Computed values

r2SCAN with a full core hole predicts that an O atom (neighbours Zn at 1.87 Å (which has 3 O), Zn at 1.89 Å (4 O), Zn at 1.89 Å (4 O), Zn at 2.20 Å (5 O); 3.66 Å from the defect) at an O vacancy (charge +2; the missing O was bonded to 4 Zn; nearest metals Zn at 2.3 Å, Zn at 2.4 Å, Zn at 2.6 Å, Zn at 3.3 Å and Zn at 3.4 Å) in amorphous GaZnO_x (Ga/Zn = 1/5) (remark: such values missed their lab check; a learned potential made the glass) has an O K-edge NEXAFS onset shift referenced to the same atom without the defect of -0.33 eV and a centre-of-gravity shift of the O K-edge absorption spectrum with respect to the same atom in the defect-free cell of -0.12 eV.
DFT (r2SCAN) predicts that an O atom (bonded to 1 In and 3 Ga; to 3 Ga without the defect; 3.89 Å from the defect) at an O vacancy holding one H (charge -1; as H on metal; the missing O was bonded to 1 In and 3 Ga; nearest metals Ga at 1.7 Å, Ga at 1.9 Å, Ga at 2.2 Å, In at 2.5 Å and Ga at 3.4 Å) in amorphous In-Ga oxide (In:Ga = 1:2) (remark: such values missed their lab check; a learned potential made the glass; it may ionize in a larger cell; metals trap two of the electrons, and in HSE06 such forms are almost never as stable as charge +1) has a C_Q(¹⁷O) of 3.22 MHz and a quadrupole asymmetry parameter η of 0.69.
DD-r2SCAN + one-dimensional multiphonon theory with HSE06 coupling gives Sb on Si's site in Si2N2O (Cmc21) (net spin 1 μB at charge -2 and 0 μB at charge -3, in a metastable form at charge -3) (remark: one charge is never the lowest (negative U); the same atoms are lower as another defect; the repulsion is overstated; depends on where the coupling is taken; such values missed their lab check badly, and real capture can be far faster) a direct nonradiative multiphonon electron capture cross section at T = 300 K, initial charge state -2 of 7.5e-21 cm².
hybrid DFT (HSE06) predicts that Ag on Ge's site in diamond-cubic Ge (Fd-3m) (at the measured lattice, charge -2, spin 1/2, about Cs symmetry, nucleus: Ge with 4 Ge at 2.43 to 2.46 Å, 6.17 Å from the atom with the most spin) (remark: probably depends on the cell's size; sensitive to the k-mesh) has a net unpaired spin inside the atomic Voronoi polyhedron of 0.013 electrons, a local s-channel spin population (PAW-sphere projection) of 0.002 electrons and an atomic p spin population ρ_p (PAW sphere) of 0.007 electrons.